When the (110) surface of B2 nickel monoaluminide [Pm-3m] (6.1-Å-thick slab) is calculated with DFT-PBE (remark: doubtful: it includes the strain energy of another functional's geometry), the specific surface energy is 1.54 J/m².
We ran DFT-r2SCAN on the (110) surface of FeNiB [Fmmm] (5.3-Å-thick slab) (remark: doubtful: it includes the strain energy of another functional's geometry) and found that its specific surface energy is 2.38 J/m².
When the (10-10) surface of TiWGe [P-62m] (18.2-Å-thick slab) is calculated with DFT-r2SCAN (remark: doubtful: it includes the strain energy of another functional's geometry), the specific surface energy is 2.24 J/m².
We ran DFT-PBEsol on the (110) surface of L10 NiCu (14.0-Å-thick slab) and found that its specific surface energy is 2.26 J/m².
When the (100) surface of BaAl4 [I4/mmm] (6.9-Å-thick slab) is calculated with SevenNet-0 (machine-learned potential), the specific surface energy is 0.58 J/m².
When the (001) surface of CrB-type nickel monoboride (5.9-Å-thick slab) is calculated with DFT-PBE (remark: doubtful: it includes the strain energy of another functional's geometry), the specific surface energy is 2.51 J/m².
We ran PET-OMAD-S (machine-learned potential) on the (10-10) surface of KTlCl2 [P-3m1] (3.7-Å-thick slab) and found that its specific surface energy is 0.17 J/m².
Experimentally, Fe (δ, Im-3m) has a mean surface energy of 2.08 J/m² (polycrystal). We ran PET-OMat-S (machine-learned potential) on the (001) surface of bcc Fe [Im-3m] (21.3 Å film) and found that its specific surface energy is 2.67 J/m².
We ran DFT-r2SCAN on the (100) surface of Mg2Ge3O8 [C2/m] (14.6-Å-thick slab) and found that its specific surface energy is 0.94 J/m².
We ran SevenNet-0 (machine-learned potential) on the (110) surface of ordered Ge0.5Si0.5O2 [I4_1md] (4.3-Å-thick slab) and found that its specific surface energy is 0.75 J/m².
We ran DFT-PBE on the (010) surface of HfSnO4 [P2_1/c] (4.8-Å-thick slab) (remark: doubtful: it includes the strain energy of another functional's geometry) and found that its specific surface energy is 1.18 J/m².
We ran DFT-PBE on the (110) surface of Ni2MgSn [Fm-3m] (12.9 Å film) (remark: doubtful: it includes the strain energy of another functional's geometry) and found that its specific surface energy is 0.92 J/m².
We ran DFT-r2SCAN on the (11-20) surface of InGaZnO4 [R3m] (8.4 Å film) (remark: doubtful: the cell's symmetry or starting geometry may have kept it from a lower structure) and found that its specific surface energy is 1.25 J/m².
We ran DFT-PBEsol on the (010) surface of delta-rubidium triiodoplumbate (7.1-Å-thick slab) and found that its specific surface energy is 0.20 J/m².
When the (001) surface of LuNbO4 (lutetium orthoniobate) [P2/c] (7.8-Å-thick slab) is calculated with DFT-PBEsol, the specific surface energy is 1.02 J/m².
We ran DFT-r2SCAN on the (100) surface of NbWSi4 [C2/m] (8.0 Å film) (remark: doubtful: it includes the strain energy of another functional's geometry) and found that its specific surface energy is 2.15 J/m².
When the (11-20) surface of CaHfO2F2 [R3m] (7.4-Å-thick slab) is calculated with SevenNet-0 (machine-learned potential), the specific surface energy is 0.64 J/m².
When the (110) surface of CuAlTe2 [I-42d] (4.3 Å film) is calculated with DFT-PBE, the specific surface energy is 0.27 J/m².
When the (010) surface of PdNiSi2 [Pmc2_1] (5.9-Å-thick slab) is calculated with AM05 (remark: doubtful: it includes the strain energy of another functional's geometry), the specific surface energy is 2.03 J/m².
We ran CHGNet 0.3.0 (machine-learned potential) on the (001) surface of B1 lead monotelluride (19.3-Å-thick slab) and found that its specific surface energy is 0.08 J/m².
We ran DFT-PBEsol on the (101) surface of LaMn2Ge2 [I4/mmm] (7.6-Å-thick slab) (remark: doubtful: it includes the strain energy of another functional's geometry) and found that its specific surface energy is 1.62 J/m².
When the (11-20) surface of NbTiN2 [P3m1] (6.4-Å-thick slab) is calculated with DFT-r2SCAN (remark: doubtful: it includes the strain energy of another functional's geometry), the specific surface energy is 1.39 J/m².
When the (11-20) surface of PbSiC2 [R3m] (10.2-Å-thick slab) is calculated with DFT-PBEsol, the specific surface energy is 1.35 J/m².
When the (001) surface of rocksalt lanthanum monotelluride (16.2-Å-thick slab) is calculated with DFT-PBE, the specific surface energy is 0.35 J/m².
We ran PET-MAD-S 1.6 (machine-learned potential) on the (10-11) surface of RhRu2 [P-3m1] (11.0-Å-thick slab) and found that its specific surface energy is 3.02 J/m².
When Ni (Fm-3m) is measured, the mean surface energy is 1.9 J/m² (solid-vapour, near melting point). When the (111) surface of Ni [Fm-3m] (4.0 Å film) is calculated with DFT (LDA), the specific surface energy is 2.51 J/m².
We ran DFT (LDA) on the (11-20) surface of zinc metagermanate ilmenite (10.0-Å-thick slab) (remark: doubtful: it includes the strain energy of another functional's geometry) and found that its specific surface energy is 1.51 J/m².
When the (001) surface of B31 manganese monophosphide (8.8-Å-thick slab) is calculated with DFT-PBE, the specific surface energy is 1.95 J/m².
We ran DFT-PBEsol on the (110) surface of PdNiGeSi [Pmm2] (7.0-Å-thick slab) and found that its specific surface energy is 0.96 J/m².
We ran MACE-MPA-0 (machine-learned potential) on the (010) surface of HfO2 (hafnium(IV) oxide) [P2_12_12] (10.3-Å-thick slab) and found that its specific surface energy is 2.68 J/m².
We ran MACE-MPA-0 (machine-learned potential) on the (110) surface of BaFe2S3 [Cmcm] (6.6-Å-thick slab) and found that its specific surface energy is 0.31 J/m².
We ran PET-OMAD-S (machine-learned potential) on the (100) surface of α-KHF2 [I4/mcm] (13.7 Å film) and found that its specific surface energy is 0.21 J/m².